Calculated properties

PtCdF$_6$ (R$\bar{3}$m) was studied in PBE, where its electron effective mass equals 1.57 electron masses.